Relaxed structures from a DFT study of the reaction SiH3CH3(g) → SiH2CH3* + H* (dissociative adsorption) at two neighbouring top atoms (bare Si and bare Si) on otherwise H-covered 4H-SiC(0001)

They can include metastable forms and reference structures, such as a clean host or a free molecule. Learned potentials proposed many of the starting structures, and made any amorphous part.

A slab (C49H28Si49), relaxed in r2SCAN+rVV10 with the first 36 atoms held:
126
Lattice="10.6518 0 0 -5.3259 9.2247 0 0 0 27.5" pbc="T T F"
H 1.775 0 6
H 7.101 0 6
H -0.888 1.538 6
H 4.438 1.538 6
H 1.775 3.075 6
H 7.101 3.075 6
H -0.888 4.612 6
H 4.438 4.612 6
H -3.551 6.15 6
H 1.775 6.15 6
H -0.888 7.687 6
H 4.438 7.687 6
C 1.775 0 7.08
C 7.101 0 7.08
C -0.888 1.538 7.08
C 4.438 1.538 7.08
C 1.775 3.075 7.08
C 7.101 3.075 7.08
C -0.888 4.612 7.08
C 4.438 4.612 7.08
C -3.551 6.15 7.08
C 1.775 6.15 7.08
C -0.888 7.687 7.08
C 4.438 7.687 7.08
Si 3.551 0 7.707
Si 8.877 0 7.707
Si 0.888 1.538 7.707
Si 6.213 1.538 7.707
Si -1.775 3.075 7.707
Si 3.551 3.075 7.707
Si 0.888 4.612 7.707
Si 6.213 4.612 7.707
Si -1.775 6.15 7.707
Si 3.551 6.15 7.707
Si -4.438 7.687 7.707
Si 0.888 7.687 7.707
C 3.551 0.002 9.589
C 8.877 0 9.588
C 0.888 1.538 9.59
C 6.213 1.538 9.589
C -1.774 3.074 9.589
C 3.55 3.075 9.59
C 0.888 4.611 9.59
C 6.213 4.611 9.588
C -1.774 6.15 9.589
C 3.549 6.149 9.589
C -4.439 7.688 9.588
C 0.888 7.687 9.589
Si 0 0.002 10.223
Si 5.326 0 10.221
Si 2.663 1.539 10.226
Si 7.989 1.537 10.222
Si 0.002 3.075 10.226
Si 5.324 3.074 10.224
Si -2.662 4.612 10.219
Si 2.662 4.611 10.227
Si 0.002 6.148 10.224
Si 5.325 6.149 10.219
Si -2.663 7.688 10.219
Si 2.663 7.687 10.222
C 0.001 0.003 12.113
C 2.663 1.54 12.118
C 7.988 1.537 12.111
C 0.002 3.075 12.118
C 5.323 3.074 12.114
C -2.661 4.612 12.106
C 2.661 4.611 12.12
C 0.003 6.146 12.116
C 5.325 6.148 12.106
C -2.663 7.689 12.106
C 2.664 7.687 12.112
C 0.001 9.224 12.111
Si 3.551 0 12.737
Si 8.877 0.001 12.739
Si 6.213 1.537 12.739
Si -1.775 3.075 12.737
Si 6.216 4.612 12.73
Si 3.551 6.15 12.74
Si -1.776 6.152 12.731
Si 0.889 7.686 12.739
Si 6.212 7.685 12.73
Si 0.89 1.541 12.751
Si 3.547 3.076 12.755
Si 0.889 4.608 12.758
C 3.552 0 14.622
C 8.876 0 14.625
C 0.889 1.535 14.641
C 6.214 1.536 14.624
C 3.551 3.078 14.646
C 8.876 3.074 14.621
C 6.222 4.612 14.608
C -1.778 6.156 14.609
C 3.551 6.15 14.624
C 0.888 7.687 14.624
C 6.21 7.681 14.609
C 0.885 4.607 14.652
Si 7.101 -0.001 15.242
Si 4.441 1.537 15.243
Si 9.763 1.538 15.241
Si 7.101 3.076 15.237
Si -0.903 4.621 15.239
Si 4.455 4.619 15.238
Si -3.55 6.15 15.229
Si 1.776 6.152 15.248
Si -0.888 7.686 15.237
Si 4.44 7.687 15.237
Si -3.552 9.21 15.23
Si 1.776 3.066 15.326
H 7.1 0 16.734
H 4.447 1.527 16.737
H 9.751 1.543 16.735
H 7.096 3.082 16.728
H -0.975 4.646 16.722
H 4.52 4.655 16.721
H -3.55 6.152 16.721
H 1.785 6.174 16.74
H -0.893 7.679 16.729
H 4.45 7.692 16.73
H -3.553 9.154 16.712
Si 1.78 3.154 17.735
H 0.585 3.94 18.133
H 2.958 3.968 18.129
H 0.924 0.961 18.581
H 2.692 0.982 18.582
C 1.801 1.583 18.76
H 1.795 1.886 19.81

A slab (C49H28Si49), relaxed in r2SCAN+rVV10 with the first 36 atoms held:
126
Lattice="10.6518 0 0 -5.3259 9.2247 0 0 0 27.5" pbc="T T F"
H 1.775 0 6
H 7.101 0 6
H -0.888 1.538 6
H 4.438 1.538 6
H 1.775 3.075 6
H 7.101 3.075 6
H -0.888 4.612 6
H 4.438 4.612 6
H -3.551 6.15 6
H 1.775 6.15 6
H -0.888 7.687 6
H 4.438 7.687 6
C 1.775 0 7.08
C 7.101 0 7.08
C -0.888 1.538 7.08
C 4.438 1.538 7.08
C 1.775 3.075 7.08
C 7.101 3.075 7.08
C -0.888 4.612 7.08
C 4.438 4.612 7.08
C -3.551 6.15 7.08
C 1.775 6.15 7.08
C -0.888 7.687 7.08
C 4.438 7.687 7.08
Si 3.551 0 7.707
Si 8.877 0 7.707
Si 0.888 1.538 7.707
Si 6.213 1.538 7.707
Si -1.775 3.075 7.707
Si 3.551 3.075 7.707
Si 0.888 4.612 7.707
Si 6.213 4.612 7.707
Si -1.775 6.15 7.707
Si 3.551 6.15 7.707
Si -4.438 7.687 7.707
Si 0.888 7.687 7.707
C 3.55 0 9.59
C 8.878 -0.001 9.589
C 0.888 1.536 9.59
C 6.213 1.537 9.588
C -1.774 3.075 9.588
C 3.549 3.074 9.589
C 0.888 4.612 9.588
C 6.213 4.613 9.588
C -1.775 6.151 9.589
C 3.551 6.15 9.589
C -4.438 7.688 9.59
C 0.887 7.687 9.588
Si 0.001 0 10.227
Si 5.324 -0.001 10.223
Si 2.662 1.537 10.226
Si 7.99 1.537 10.219
Si 0.002 3.073 10.224
Si 5.325 3.075 10.219
Si -2.663 4.613 10.219
Si 2.663 4.613 10.222
Si 0 6.149 10.221
Si 5.327 6.152 10.224
Si -2.664 7.688 10.226
Si 2.663 7.687 10.222
C 5.323 -0.001 12.114
C 2.661 1.537 12.118
C 7.991 1.537 12.106
C 0.003 3.072 12.115
C 5.325 3.074 12.106
C -2.664 4.614 12.106
C 2.663 4.614 12.111
C 0.001 6.149 12.111
C 5.327 6.154 12.116
C -2.664 7.689 12.118
C 2.662 7.688 12.111
C -5.324 9.224 12.12
Si 8.876 0 12.739
Si 6.216 1.537 12.73
Si -1.776 3.077 12.731
Si 3.55 3.076 12.737
Si 0.889 4.612 12.739
Si 6.212 4.611 12.732
Si -1.775 6.149 12.736
Si 3.551 6.151 12.739
Si 0.887 7.687 12.738
Si 3.547 0 12.751
Si 0.888 1.534 12.755
Si -4.435 7.69 12.757
C 3.552 0.002 14.641
C 8.876 -0.001 14.622
C 0.885 1.536 14.647
C 6.22 1.537 14.609
C -1.779 3.082 14.609
C 3.55 3.076 14.62
C 0.889 4.613 14.626
C 6.21 4.607 14.611
C -1.774 6.149 14.619
C 3.55 6.15 14.625
C 0.888 7.686 14.624
C -4.433 7.687 14.651
Si 7.1 0.001 15.236
Si 4.45 1.545 15.229
Si 9.75 1.546 15.238
Si 1.776 3.076 15.244
Si 7.101 3.075 15.23
Si -0.888 4.611 15.236
Si 4.44 4.612 15.237
Si 1.776 6.15 15.242
Si 7.103 6.134 15.239
Si -0.886 7.684 15.239
Si 4.436 7.687 15.247
Si 1.782 0.003 15.325
H 7.091 0.008 16.729
H 4.494 1.58 16.711
H 9.683 1.577 16.721
H 1.79 3.085 16.738
H 7.1 3.072 16.722
H -0.893 4.607 16.728
H 4.445 4.61 16.729
H 7.122 6.066 16.723
H 1.775 6.152 16.734
H -0.886 7.664 16.732
H 4.412 7.69 16.738
Si -3.619 9.191 17.736
H 0.507 0.744 18.137
H -3.887 7.783 18.126
H 4.087 0.083 18.521
H 3.302 1.662 18.638
C 3.152 0.59 18.757
H 2.912 0.393 19.805

A slab (C49H28Si49), relaxed in r2SCAN+rVV10 with the first 36 atoms held:
126
Lattice="10.6518 0 0 -5.3259 9.2247 0 0 0 27.5" pbc="T T F"
H 1.775 0 6
H 7.101 0 6
H -0.888 1.538 6
H 4.438 1.538 6
H 1.775 3.075 6
H 7.101 3.075 6
H -0.888 4.612 6
H 4.438 4.612 6
H -3.551 6.15 6
H 1.775 6.15 6
H -0.888 7.687 6
H 4.438 7.687 6
C 1.775 0 7.08
C 7.101 0 7.08
C -0.888 1.538 7.08
C 4.438 1.538 7.08
C 1.775 3.075 7.08
C 7.101 3.075 7.08
C -0.888 4.612 7.08
C 4.438 4.612 7.08
C -3.551 6.15 7.08
C 1.775 6.15 7.08
C -0.888 7.687 7.08
C 4.438 7.687 7.08
Si 3.551 0 7.707
Si 8.877 0 7.707
Si 0.888 1.538 7.707
Si 6.213 1.538 7.707
Si -1.775 3.075 7.707
Si 3.551 3.075 7.707
Si 0.888 4.612 7.707
Si 6.213 4.612 7.707
Si -1.775 6.15 7.707
Si 3.551 6.15 7.707
Si -4.438 7.687 7.707
Si 0.888 7.687 7.707
C 3.549 0.001 9.589
C 8.877 0 9.588
C 0.888 1.539 9.59
C 6.213 1.538 9.588
C -1.774 3.076 9.589
C 3.55 3.075 9.59
C 0.888 4.612 9.59
C 6.213 4.612 9.589
C -1.775 6.149 9.589
C 3.551 6.148 9.589
C -4.438 7.688 9.589
C 0.887 7.686 9.588
Si 0.002 0.001 10.224
Si 5.325 0.001 10.219
Si 2.662 1.538 10.225
Si 7.99 1.538 10.219
Si 0.001 3.076 10.226
Si 5.324 3.076 10.223
Si -2.663 4.612 10.222
Si 2.662 4.611 10.225
Si 0 6.148 10.224
Si 5.326 6.15 10.221
Si -2.663 7.687 10.222
Si 2.663 7.686 10.219
C 0.002 0.003 12.114
C 5.325 0.001 12.106
C 2.661 1.539 12.118
C 7.991 1.538 12.106
C 0.002 3.076 12.12
C 5.323 3.076 12.114
C -2.664 4.612 12.112
C 2.662 4.611 12.118
C 0.001 6.146 12.115
C 5.326 6.151 12.111
C -2.662 7.686 12.111
C 2.662 7.686 12.106
Si 3.55 -0.001 12.736
Si 6.216 1.538 12.73
Si -1.775 3.075 12.738
Si 6.213 4.613 12.738
Si -1.775 6.149 12.739
Si 3.551 6.15 12.736
Si -4.437 7.688 12.738
Si 0.886 7.689 12.731
Si 3.55 9.222 12.73
Si 0.888 1.542 12.754
Si 3.547 3.075 12.75
Si 0.891 4.61 12.756
C 0.885 1.54 14.646
C 6.22 1.538 14.609
C -1.776 3.075 14.622
C 3.552 3.073 14.641
C 6.214 4.613 14.624
C -1.776 6.15 14.624
C 3.552 6.151 14.619
C -4.437 7.687 14.625
C 0.884 7.693 14.61
C -1.776 9.224 14.62
C 3.547 9.218 14.608
C 0.893 4.613 14.65
Si 7.101 0 15.229
Si 4.45 1.531 15.229
Si 9.749 1.528 15.237
Si 7.1 3.074 15.237
Si -0.89 4.612 15.246
Si 4.439 4.616 15.24
Si -3.55 6.15 15.242
Si 1.777 6.167 15.238
Si -0.886 7.688 15.236
Si 4.437 7.689 15.236
Si -3.55 9.224 15.243
Si 1.782 3.072 15.324
H 7.101 0.001 16.721
H 4.494 1.497 16.711
H 9.684 1.494 16.72
H 7.092 3.068 16.729
H -0.913 4.611 16.738
H 4.44 4.632 16.733
H -3.551 6.15 16.734
H 1.793 6.237 16.722
H -0.88 7.69 16.728
H 4.434 7.695 16.728
H -3.538 9.216 16.737
Si 1.7 3.111 17.734
H 0.47 2.38 18.13
H 1.485 4.528 18.126
H 4.067 2.922 18.539
H 3.243 1.359 18.621
C 3.118 2.433 18.758
H 2.872 2.617 19.807

A slab (C49H28Si49), relaxed in r2SCAN+rVV10 with the first 36 atoms held:
126
Lattice="10.6518 0 0 -5.3259 9.2247 0 0 0 27.5" pbc="T T F"
H 1.775 0 6
H 7.101 0 6
H -0.888 1.538 6
H 4.438 1.538 6
H 1.775 3.075 6
H 7.101 3.075 6
H -0.888 4.612 6
H 4.438 4.612 6
H -3.551 6.15 6
H 1.775 6.15 6
H -0.888 7.687 6
H 4.438 7.687 6
C 1.775 0 7.08
C 7.101 0 7.08
C -0.888 1.538 7.08
C 4.438 1.538 7.08
C 1.775 3.075 7.08
C 7.101 3.075 7.08
C -0.888 4.612 7.08
C 4.438 4.612 7.08
C -3.551 6.15 7.08
C 1.775 6.15 7.08
C -0.888 7.687 7.08
C 4.438 7.687 7.08
Si 3.551 0 7.707
Si 8.877 0 7.707
Si 0.888 1.538 7.707
Si 6.213 1.538 7.707
Si -1.775 3.075 7.707
Si 3.551 3.075 7.707
Si 0.888 4.612 7.707
Si 6.213 4.612 7.707
Si -1.775 6.15 7.707
Si 3.551 6.15 7.707
Si -4.438 7.687 7.707
Si 0.888 7.687 7.707
C 3.55 0.002 9.589
C 8.877 0 9.589
C 0.888 1.538 9.59
C 6.213 1.538 9.589
C -1.774 3.074 9.589
C 3.55 3.075 9.59
C 0.888 4.611 9.59
C 6.213 4.611 9.588
C 3.549 6.149 9.589
C -1.774 6.15 9.588
C -4.439 7.688 9.588
C 0.888 7.687 9.589
Si 0 0.002 10.223
Si 5.326 0 10.222
Si 2.663 1.539 10.226
Si 7.988 1.537 10.222
Si 0.001 3.075 10.226
Si 5.324 3.074 10.224
Si -2.662 4.612 10.219
Si 2.662 4.611 10.227
Si 0.002 6.148 10.224
Si 5.325 6.149 10.219
Si -2.663 7.688 10.219
Si 2.663 7.687 10.222
C 0.001 0.003 12.114
C 2.663 1.54 12.118
C 7.988 1.537 12.111
C 0.001 3.075 12.118
C 5.322 3.074 12.114
C -2.661 4.612 12.106
C 2.661 4.611 12.12
C 0.003 6.147 12.116
C 5.324 6.148 12.107
C -2.664 7.689 12.106
C 2.664 7.688 12.112
C 0.001 9.224 12.111
Si 3.551 0 12.737
Si 8.877 0.001 12.739
Si 6.212 1.537 12.739
Si -1.776 3.075 12.737
Si 6.216 4.611 12.73
Si 3.55 6.15 12.739
Si -1.776 6.152 12.731
Si 0.888 7.686 12.739
Si 6.212 7.685 12.73
Si 0.89 1.54 12.751
Si 3.547 3.076 12.754
Si 0.889 4.608 12.757
C 3.552 0 14.621
C 8.876 0 14.625
C 0.889 1.535 14.64
C 6.214 1.536 14.624
C 3.55 3.078 14.646
C 8.875 3.074 14.621
C 6.221 4.612 14.608
C -1.779 6.156 14.609
C 3.551 6.15 14.624
C 0.888 7.687 14.624
C 6.21 7.681 14.609
C 0.885 4.608 14.651
Si 7.101 -0.001 15.242
Si 4.44 1.537 15.242
Si 9.763 1.538 15.241
Si 7.101 3.076 15.237
Si -0.903 4.621 15.239
Si 4.454 4.619 15.238
Si -3.55 6.15 15.229
Si 1.776 6.152 15.247
Si -0.889 7.686 15.236
Si 4.44 7.687 15.237
Si -3.551 9.21 15.229
Si 1.775 3.067 15.325
H 7.101 0 16.734
H 4.445 1.525 16.737
H 9.751 1.543 16.735
H 7.096 3.082 16.728
H -0.976 4.647 16.721
H 4.517 4.656 16.721
H -3.551 6.151 16.721
H 1.786 6.172 16.739
H -0.893 7.68 16.728
H 4.45 7.691 16.73
H -3.547 9.154 16.711
Si 1.772 3.158 17.734
H 0.59 3.965 18.13
H 2.963 3.951 18.13
H 0.895 0.961 18.553
H 2.663 0.988 18.595
C 1.765 1.585 18.755
H 1.734 1.883 19.806

A slab (C49H28Si49), relaxed in r2SCAN+rVV10 with the first 36 atoms held:
126
Lattice="10.6518 0 0 -5.3259 9.2247 0 0 0 27.5" pbc="T T F"
H 1.775 0 6
H 7.101 0 6
H -0.888 1.538 6
H 4.438 1.538 6
H 1.775 3.075 6
H 7.101 3.075 6
H -0.888 4.612 6
H 4.438 4.612 6
H -3.551 6.15 6
H 1.775 6.15 6
H -0.888 7.687 6
H 4.438 7.687 6
C 1.775 0 7.08
C 7.101 0 7.08
C -0.888 1.538 7.08
C 4.438 1.538 7.08
C 1.775 3.075 7.08
C 7.101 3.075 7.08
C -0.888 4.612 7.08
C 4.438 4.612 7.08
C -3.551 6.15 7.08
C 1.775 6.15 7.08
C -0.888 7.687 7.08
C 4.438 7.687 7.08
Si 3.551 0 7.707
Si 8.877 0 7.707
Si 0.888 1.538 7.707
Si 6.213 1.538 7.707
Si -1.775 3.075 7.707
Si 3.551 3.075 7.707
Si 0.888 4.612 7.707
Si 6.213 4.612 7.707
Si -1.775 6.15 7.707
Si 3.551 6.15 7.707
Si -4.438 7.687 7.707
Si 0.888 7.687 7.707
C 3.549 0.001 9.589
C 8.877 0 9.588
C 0.888 1.538 9.59
C 6.213 1.538 9.588
C -1.774 3.076 9.589
C 3.55 3.075 9.59
C 0.888 4.612 9.59
C 6.213 4.612 9.589
C -1.775 6.149 9.589
C 3.551 6.148 9.589
C -4.438 7.688 9.588
C 0.887 7.686 9.588
Si 0.002 0.001 10.224
Si 5.325 0 10.219
Si 2.662 1.538 10.226
Si 7.99 1.538 10.219
Si 0.001 3.075 10.227
Si 5.324 3.076 10.223
Si -2.663 4.612 10.222
Si 2.662 4.611 10.226
Si 0.001 6.147 10.224
Si 5.326 6.15 10.222
Si -2.663 7.687 10.222
Si 2.663 7.686 10.219
C 0.003 0.003 12.114
C 5.325 0.001 12.106
C 2.661 1.538 12.118
C 7.991 1.538 12.106
C 0.002 3.076 12.12
C 5.323 3.076 12.114
C -2.664 4.612 12.112
C 2.662 4.611 12.118
C 0.001 6.146 12.116
C 5.326 6.151 12.111
C -2.662 7.686 12.111
C 2.662 7.685 12.106
Si 3.55 -0.001 12.736
Si 6.216 1.538 12.73
Si -1.775 3.075 12.739
Si 6.213 4.613 12.739
Si -1.775 6.149 12.739
Si 3.551 6.15 12.737
Si -4.437 7.688 12.739
Si 0.886 7.689 12.731
Si 3.55 9.222 12.731
Si 0.888 1.541 12.754
Si 3.547 3.074 12.751
Si 0.891 4.609 12.757
C 0.885 1.539 14.646
C 6.221 1.538 14.609
C -1.776 3.075 14.624
C 3.552 3.072 14.641
C 6.214 4.613 14.625
C -1.775 6.149 14.625
C 3.552 6.15 14.62
C -4.437 7.687 14.625
C 0.884 7.693 14.609
C -1.776 9.223 14.62
C 3.547 9.218 14.608
C 0.893 4.613 14.651
Si 7.101 0 15.229
Si 4.451 1.531 15.229
Si 9.75 1.527 15.238
Si 7.1 3.074 15.237
Si -0.89 4.613 15.247
Si 4.439 4.615 15.241
Si -3.55 6.15 15.242
Si 1.776 6.167 15.239
Si -0.886 7.688 15.236
Si 4.437 7.688 15.237
Si -3.55 9.223 15.242
Si 1.782 3.071 15.325
H 7.1 0.001 16.721
H 4.497 1.497 16.711
H 9.686 1.492 16.72
H 7.092 3.067 16.73
H -0.912 4.614 16.739
H 4.44 4.629 16.734
H -3.551 6.15 16.734
H 1.79 6.242 16.721
H -0.879 7.689 16.729
H 4.434 7.695 16.728
H -3.541 9.216 16.736
Si 1.702 3.118 17.735
H 0.436 2.45 18.131
H 1.556 4.542 18.127
H 3.189 1.303 18.596
H 4.05 2.847 18.559
C 3.088 2.375 18.758
H 2.837 2.542 19.808

A slab (C49H28Si49), relaxed in r2SCAN+rVV10 with the first 36 atoms held:
126
Lattice="10.6518 0 0 -5.3259 9.2247 0 0 0 27.5" pbc="T T F"
H 1.775 0 6
H 7.101 0 6
H -0.888 1.538 6
H 4.438 1.538 6
H 1.775 3.075 6
H 7.101 3.075 6
H -0.888 4.612 6
H 4.438 4.612 6
H -3.551 6.15 6
H 1.775 6.15 6
H -0.888 7.687 6
H 4.438 7.687 6
C 1.775 0 7.08
C 7.101 0 7.08
C -0.888 1.538 7.08
C 4.438 1.538 7.08
C 1.775 3.075 7.08
C 7.101 3.075 7.08
C -0.888 4.612 7.08
C 4.438 4.612 7.08
C -3.551 6.15 7.08
C 1.775 6.15 7.08
C -0.888 7.687 7.08
C 4.438 7.687 7.08
Si 3.551 0 7.707
Si 8.877 0 7.707
Si 0.888 1.538 7.707
Si 6.213 1.538 7.707
Si -1.775 3.075 7.707
Si 3.551 3.075 7.707
Si 0.888 4.612 7.707
Si 6.213 4.612 7.707
Si -1.775 6.15 7.707
Si 3.551 6.15 7.707
Si -4.438 7.687 7.707
Si 0.888 7.687 7.707
C 3.55 0 9.59
C 8.878 -0.001 9.588
C 0.888 1.537 9.59
C 6.213 1.536 9.588
C -1.774 3.075 9.588
C 3.549 3.074 9.589
C 0.888 4.612 9.589
C 6.213 4.613 9.588
C -1.776 6.152 9.589
C 3.551 6.15 9.589
C -4.437 7.688 9.59
C 0.887 7.687 9.589
Si 0.001 0 10.226
Si 5.323 -0.001 10.224
Si 2.662 1.536 10.226
Si 7.99 1.537 10.219
Si 0.002 3.074 10.223
Si 5.325 3.075 10.219
Si -2.663 4.614 10.22
Si 2.663 4.613 10.222
Si 0 6.149 10.222
Si 5.326 6.152 10.224
Si -2.663 7.689 10.227
Si 2.662 7.687 10.222
C 0.002 -0.001 12.118
C 5.322 -0.001 12.115
C 2.662 1.536 12.118
C 7.991 1.537 12.106
C 0.002 3.073 12.114
C 5.325 3.073 12.106
C -2.664 4.615 12.107
C 2.663 4.613 12.111
C 0 6.149 12.113
C 5.327 6.153 12.115
C -2.663 7.69 12.12
C 2.662 7.687 12.111
Si 8.876 -0.001 12.736
Si 6.216 1.537 12.731
Si -1.776 3.077 12.73
Si 3.55 3.075 12.738
Si 0.888 4.612 12.739
Si 6.212 4.611 12.731
Si -1.775 6.15 12.74
Si 3.551 6.151 12.739
Si 0.887 7.687 12.739
Si 3.547 0.002 12.757
Si 0.889 1.534 12.751
Si -4.435 7.69 12.754
C 0.885 1.537 14.641
C 6.221 1.537 14.608
C -1.779 3.081 14.609
C 3.55 3.076 14.621
C 0.889 4.613 14.625
C 6.209 4.606 14.609
C -1.775 6.15 14.625
C 3.55 6.15 14.624
C -4.435 7.686 14.646
C 0.888 7.687 14.624
C 3.55 9.223 14.62
C 3.549 0.005 14.651
Si 7.101 0.002 15.236
Si 4.454 1.547 15.238
Si 9.752 1.545 15.229
Si 1.777 3.076 15.242
Si 7.101 3.075 15.229
Si -0.888 4.611 15.238
Si 4.439 4.612 15.237
Si 7.099 6.133 15.238
Si 1.775 6.15 15.242
Si -0.886 7.686 15.247
Si 4.437 7.686 15.242
Si 1.769 0.004 15.325
H 7.099 0.009 16.728
H 4.515 1.596 16.721
H 9.7 1.568 16.711
H 1.786 3.083 16.736
H 7.102 3.075 16.721
H -0.89 4.599 16.73
H 4.446 4.614 16.729
H 7.097 6.063 16.721
H 1.776 6.151 16.734
H -0.871 7.67 16.739
H 4.425 7.689 16.736
Si -3.473 9.186 17.734
H 3.128 0.612 18.127
H -3.348 7.761 18.134
H 10.17 0.243 18.587
H 0.368 1.794 18.57
C 0.48 0.726 18.758
H 0.749 0.592 19.808
